DFT results

Calculations on the reaction Si-O + CH3OH → Si-OCH3 + H-O of one molecule with one Si-O bond in phosphosilicate glass with one P to eight Si (modelled as Si32P4O74) (at one 1.63 Å bond picked for a low transition state and for a low product, with the attacked Si bonded to 4 O, and the leaving O to 2 Si at an angle of 126° to the bond) with r²SCAN+rVV10 (remark: not checked against measurements; the glass is a bond-switching model) yield an energy of the pre-reaction complex relative to the gas-phase molecule and the bare glass of -0.50 eV. Calculations on the reaction Si-H + H2S → Si-SH + H2 of one molecule with one Si-H bond in hydrogenated amorphous silicon carbide (a-SiC:H, 42 at.% H, Si40C44H60 cell) (for a single site chosen for its low-energy transition state, bond length 1.49 Å, the Si under attack bound to 1 H and 3 C and the departing H to 1 Si) with r²SCAN+rVV10 (remark: not checked against measurements; the glass is a bond-switching model) yield an energy of the pre-reaction complex relative to the gas-phase molecule and the bare glass of -0.02 eV. With PBE0-D3(BJ) on r²SCAN+rVV10 geometries, we obtain for the reaction Ge-Ge + H2O → Ge-OH + H-Ge of one molecule with one Ge-Ge bond in amorphous GeSe (at one 2.65 Å bond picked for a low transition state, with the attacked Ge bonded to 2 Se and 2 Ge, and the leaving Ge to 2 Se and 2 Ge at angles of 99°, 108° and 140° to the bond) (remark: not checked against measurements; a learned potential made the glass) an energy of the pre-reaction complex relative to the gas-phase molecule and the bare glass of 0.15 eV. Calculations on the reaction Sn-O + NH3 → Sn-NH2 + H-O of one molecule with one Sn-O bond in amorphous SnO2 (at one 2.05 Å bond picked for a low transition state, with the attacked Sn bonded to 5 O, and the leaving O to 3 Sn at angles of 106° and 126° to the bond) with rev-vdW-DF2 on r²SCAN+rVV10 geometries (remark: not checked against measurements; a learned potential made the glass; other bonds change too; the search is unsure in glasses with a metal) yield an energy of the pre-reaction complex relative to the gas-phase molecule and the bare glass of 0.08 eV. Calculations on the reaction Si-O + H2 → Si-H + H-O of one molecule with one Si-O bond in Zn2SiO4 glass (single typical site, bond length 1.61 Å, target Si coordination: 4 O, leaving O coordination: 1 Si and 2 Zn, angles to the bond at O: 118°, 148°) with rev-vdW-DF2 on r²SCAN+rVV10 geometries (remark: not checked against measurements; a learned potential made the glass; the search is unsure in glasses with a metal) yield an energy of the pre-reaction complex relative to the gas-phase molecule and the bare glass of -0.05 eV. With r²SCAN+rVV10, we obtain for the reaction Si-H + HBr → Si-Br + H2 of one molecule with one Si-H bond in Si-rich hydrogenated amorphous silicon nitride (a-SiN:H, 13 at.% H, Si52N56H16 supercell) (a single 1.49 Å bond taken as typical, Si under attack has 2 Si–H and 2 Si–N bonds, leaving H is bonded to 1 Si) (remark: not checked against measurements; the glass is a bond-switching model) an energy of the pre-reaction complex relative to the gas-phase molecule and the bare glass of 1.05 eV. With r²SCAN+rVV10, we obtain for the reaction Ge-Se + HCl → Ge-Cl + H-Se of one molecule with one Ge-Se bond in amorphous GeSe2 (at one 2.44 Å bond picked for a low transition state, with the attacked Ge bonded to 2 Se, and the leaving Se to 2 Ge at an angle of 94° to the bond) (remark: not checked against measurements; a learned potential made the glass) an energy of the pre-reaction complex relative to the gas-phase molecule and the bare glass of -0.15 eV. With PBE0-D3(BJ) on r²SCAN+rVV10 geometries, we obtain for the reaction W-O + H2 → W-H + H-O of one molecule with one W-O bond in WO3 glass (one typical bond, r = 1.83 Å, θ(W–O–W) = 112°, nearest neighbors of attacked W: 6 O, of leaving O: 2 W) (remark: not checked against measurements; a learned potential made the glass; its cells are open ones, with large voids; the search is unsure in glasses with a metal) an energy of the pre-reaction complex relative to the gas-phase molecule and the bare glass of -0.12 eV. Calculations on the reaction Ca-O + H2 → Ca-H + H-O of one molecule with one Ca-O bond in amorphous CaMgSi2O6 (at one 2.31 Å bond picked for a low transition state, with the attacked Ca bonded to 6 O, and the leaving O to 1 Si and 2 Ca at angles of 108° and 132° to the bond) with r²SCAN+rVV10 (remark: not checked against measurements; a learned potential made the glass; the search is unsure in glasses with a metal) yield an energy of the pre-reaction complex relative to the gas-phase molecule and the bare glass of -0.02 eV. With r²SCAN+rVV10, we obtain for the reaction Si-N + H2 → Si-H + H-N of one molecule with one Si-N bond in Si4O5N2 glass (one representative bond, length 1.71 Å, reacting Si center with 1 O and 3 N neighbors, departing N with 3 Si at 113° and 119° relative to the bond) (remark: not checked against measurements; a learned potential made the glass) an energy of the pre-reaction complex relative to the gas-phase molecule and the bare glass of -0.07 eV. Calculations on the reaction Si-O + H2S → Si-SH + H-O of one molecule with one Si-O bond in Si2N2O glass (for one representative 1.61 Å Si–O bond, attacked Si coordinated by 1 O and 3 N, leaving O by 2 Si, Si–O–Si angle 163°) with PBE0-D3(BJ) on r²SCAN+rVV10 geometries (remark: not checked against measurements; a learned potential made the glass; other bonds change too) yield an energy of the pre-reaction complex relative to the gas-phase molecule and the bare glass of 0.62 eV. With r²SCAN on r²SCAN+rVV10 geometries, we obtain for the reaction C=C + HCl → C(Cl)-CH of one molecule with one C=C bond in a-C:H (36 at.% H, C96H54) (at a typical 1.32 Å C=C bond, attacked C bonded to 3 C, the other C bonded to 3 C at 116° and 126° to the bond) (remark: not checked against measurements; the glass is a bond-switching model) an energy of the pre-reaction complex relative to the gas-phase molecule and the bare glass of -0.16 eV.